SiH3(NMe2) adsorbed on Ge(100)-(2×1), with one H on each dimer atom, coverage 0.78 per nm², intact / r2SCAN+rVV10 (remark: not checked against measurements) / E_slab+ads − E_slab − E_ads,free: -0.37 eV